crystal	symmetry	functional	result
Ni7Cu	Fm-3m	DFT-r2SCAN	Ni–Cu nearest-neighbor distance 2.47 Å; minimum Ni–Ni interatomic distance 2.47 Å
Er2Au	Pnma	DFT-r2SCAN	Er–Au nearest-neighbor distance 2.84 Å
YAuSb2	P4/nmm	DFT-r2SCAN	Au–Sb nearest-neighbor distance 2.87 Å; minimum Sb–Sb interatomic distance 3.08 Å; Y–Sb nearest-neighbor distance 3.17 Å
NaV3O7	C2	r²SCAN+U	V–O nearest-neighbor distance 1.68 Å; Na–O nearest-neighbor distance 2.27 Å
WRu4Al3	I4/mmm	DFT-r2SCAN	Ru–Al nearest-neighbor distance 2.59 Å; W–Ru nearest-neighbor distance 2.61 Å
C8H6BrIN2O3	P-1	r²SCAN+rVV10	C–I nearest-neighbor distance 2.09 Å
MgMn6O12	Cc	r²SCAN+U	Mn–O nearest-neighbor distance 1.82 Å; Mg–O nearest-neighbor distance 1.96 Å
CeNiGa	Pnma	DFT-r2SCAN	Ni–Ga nearest-neighbor distance 2.42 Å; Ce–Ni nearest-neighbor distance 2.81 Å
CePdSi	P63/mmc	DFT-r2SCAN	Pd–Si nearest-neighbor distance 2.46 Å; Ce–Pd nearest-neighbor distance 3.19 Å
Hf3NiRhPdAl3	P-6	DFT-r2SCAN	Ni–Al nearest-neighbor distance 2.44 Å; Hf–Rh nearest-neighbor distance 2.72 Å; Pd–Al nearest-neighbor distance 2.72 Å
Pt2ZnIn	I4/mmm	DFT-r2SCAN	Pt–In nearest-neighbor distance 2.79 Å; Pt–Zn nearest-neighbor distance 2.79 Å
Na2InGaBr4	P2/m	r²SCAN+rVV10	Na–Br nearest-neighbor distance 2.93 Å; Ga–Br nearest-neighbor distance 3.17 Å; In–Br nearest-neighbor distance 3.23 Å
Sc3Pt4Al7	C2/m	DFT-r2SCAN	Pt–Al nearest-neighbor distance 2.51 Å; Sc–Pt nearest-neighbor distance 2.86 Å
K2LaNpS4	P2/m	r²SCAN+rVV10	Np–S nearest-neighbor distance 2.84 Å; La–S nearest-neighbor distance 2.90 Å; K–S nearest-neighbor distance 3.19 Å
NaMn(SCN)3·3H2O	P-3	r²SCAN+rVV10	O–H nearest-neighbor distance 0.97 Å; C–N nearest-neighbor distance 1.18 Å; C–S nearest-neighbor distance 1.63 Å; Mn–N nearest-neighbor distance 2.10 Å; Na–O nearest-neighbor distance 2.34 Å
Ti2Nb3Mo2	C2/m	DFT-r2SCAN	Ti–Mo nearest-neighbor distance 2.72 Å; Nb–Mo nearest-neighbor distance 2.74 Å; minimum Nb–Nb interatomic distance 2.75 Å
Rb2SrPu3O12	P-1	DFT-r2SCAN	Pu–O nearest-neighbor distance 1.78 Å; Sr–O nearest-neighbor distance 2.65 Å; Rb–O nearest-neighbor distance 2.76 Å
Ca2MgAg3Ga4	P-4m2	DFT-r2SCAN	Ag–Ga nearest-neighbor distance 2.54 Å; Mg–Ga nearest-neighbor distance 2.73 Å; Ca–Ag nearest-neighbor distance 3.22 Å
Sr4ZnFe3O12	Im-3m	r²SCAN+U	Fe–O nearest-neighbor distance 1.83 Å; Zn–O nearest-neighbor distance 2.03 Å; Sr–O nearest-neighbor distance 2.73 Å
AcZn2AlSi	Imm2	DFT-r2SCAN	Zn–Si nearest-neighbor distance 2.50 Å; minimum Zn–Zn interatomic distance 2.56 Å; Zn–Al nearest-neighbor distance 2.57 Å; Ac–Si nearest-neighbor distance 3.31 Å
CaSbF5	P21/c	DFT-r2SCAN	Sb–F nearest-neighbor distance 1.99 Å; Ca–F nearest-neighbor distance 2.26 Å
La4AsNSe2	P2/m	r²SCAN+rVV10	La–N nearest-neighbor distance 2.71 Å; La–As nearest-neighbor distance 2.94 Å; La–Se nearest-neighbor distance 3.00 Å
La3CuAg3	Imm2	DFT-r2SCAN	Cu–Ag nearest-neighbor distance 2.57 Å; minimum Ag–Ag interatomic distance 2.82 Å; La–Cu nearest-neighbor distance 3.04 Å; La–Ag nearest-neighbor distance 3.20 Å
Ni2GeSi	Pmc21	DFT-r2SCAN	Ni–Si nearest-neighbor distance 2.27 Å; Ni–Ge nearest-neighbor distance 2.32 Å
Pd2Se3	Pbcn	DFT-r2SCAN	Pd–Se nearest-neighbor distance 2.52 Å
TlInVBr6	P-31c	r²SCAN+U+rVV10	V–Br nearest-neighbor distance 2.64 Å; In–Br nearest-neighbor distance 2.69 Å; Tl–Br nearest-neighbor distance 3.25 Å
NaTl3In2Cl6	C2/m	r²SCAN+rVV10	Na–Cl nearest-neighbor distance 2.74 Å; Tl–Cl nearest-neighbor distance 2.98 Å; In–Cl nearest-neighbor distance 3.00 Å
Cs3In3(PO4)4	C2/c	DFT-r2SCAN	P–O nearest-neighbor distance 1.53 Å; In–O nearest-neighbor distance 2.09 Å; Cs–O nearest-neighbor distance 2.91 Å
LaPt2Zn4	P42/mnm	DFT-r2SCAN	Pt–Zn nearest-neighbor distance 2.59 Å; La–Pt nearest-neighbor distance 3.01 Å
Sm3Co2Ge4	C2/m	DFT-r2SCAN	Co–Ge nearest-neighbor distance 2.36 Å; Sm–Co nearest-neighbor distance 2.98 Å; Sm–Ge nearest-neighbor distance 3.02 Å
MnTi2S4	C2/m	DFT-r2SCAN	Ti–S nearest-neighbor distance 2.42 Å; Mn–S nearest-neighbor distance 2.49 Å
Pd3Ge4	R-3m	DFT-r2SCAN	Pd–Ge nearest-neighbor distance 2.51 Å